Calculated properties

We ran LAK on r2SCAN geometries on an In atom (bonded to 5 O at 2.09 to 2.42 Å) in amorphous InGaZnO4 of low density (5.53 g/cm³) (defect-free, quenched sample 2) (remark: such values missed their lab check, which had only other elements; a learned potential made the glass) and found that its ¹¹⁵In nuclear quadrupole coupling constant (C_Q) is -203 MHz.